Computed values

GGA-PBEsol predicts that monoclinic CuCo (space group P2/m, no. 10) has a density of states within about 0.2 eV of the Fermi level of 0.877 states/eV per atom, a spin polarisation near the Fermi level of -60.55 % and a largest spin moment on one atom of 1.577 μB.
LDA gives cubic SnNiCuAg (space group F-43m, no. 216) a density of states within about 0.2 eV of the Fermi level of 0.420 states/eV per atom and a mean Fermi velocity of 7.923 10⁵ m/s.
LDA predicts that the (010) surface of GeSiC (space group C2/m) (6.9 Å film) has a density of states within about 0.2 eV of the Fermi level of 0.259 states/eV per atom.
GGA-PBEsol gives the (0001) surface of C40 TaSi2 (space group P6222) (11.0 Å film) a density of states within about 0.2 eV of the Fermi level of 0.736 states/eV per atom.
GGA-PBEsol predicts that the (010) surface of BaSrCuO3 (space group Imm2) (4.0 Å film) has a density of states within about 0.2 eV of the Fermi level of 0.745 states/eV per atom.
PBE+D3(BJ) predicts that a sheet of monoclinic TaHfSe4 (space group C2/m, no. 12) (2 layers thick) has a density of states within about 0.2 eV of the Fermi level of 0.375 states/eV per atom.
vdW-DF-C09 gives the (11-20) surface of CdSnP2 (space group R3m) (6.2 Å film) (remark: doubtful) a density of states within about 0.2 eV of the Fermi level of 0.228 states/eV per atom.
RPBE gives rhombohedral CuTa (space group R-3m, no. 166) a density of states within about 0.2 eV of the Fermi level of 0.755 states/eV per atom and a mean Fermi velocity of 5.461 10⁵ m/s.
GGA-PBEsol predicts that a cubic ZnAg3(111) slab (space group Pm-3m, no. 221) (6.9 Å thick film) (remark: doubtful) has a density of states within about 0.2 eV of the Fermi level of 0.329 states/eV per atom.
r²SCAN gives the (110) surface of fcc Ir (space group Fm-3m) (12.2 Å film) a density of states within about 0.2 eV of the Fermi level of 1.238 states/eV per atom.
GGA-PBEsol gives a tetragonal CuNiCo(110) slab (space group I4mm, no. 107) (8.8 Å thick film) a density of states within about 0.2 eV of the Fermi level of 1.075 states/eV per atom, a spin polarisation near the Fermi level of -67.11 % and a largest spin moment on one atom of 1.907 μB.
GGA-PBEsol gives a rock-salt LaS(001) slab (space group Fm-3m, no. 225) (8.7 Å thick film) a density of states within about 0.2 eV of the Fermi level of 0.377 states/eV per atom.
BLYP predicts that tetragonal FeMn (space group P4/mmm, no. 123) (remark: doubtful) has a density of states within about 0.2 eV of the Fermi level of 1.528 states/eV per atom and a mean Fermi velocity of 3.303 10⁵ m/s.
GGA-PBE predicts that AuCuGe2 (space group P-3m1) has a density of states within about 0.2 eV of the Fermi level of 0.355 states/eV per atom and a mean Fermi velocity of 9.880 10⁵ m/s.
rev-vdW-DF2 predicts that the (111) surface of Ir2P (space group Fm-3m) (12.9 Å film) has a density of states within about 0.2 eV of the Fermi level of 0.402 states/eV per atom.
GGA-PBEsol predicts that trigonal Si2CGe (space group P3m1, no. 156) has a density of states within about 0.2 eV of the Fermi level of 0.250 states/eV per atom.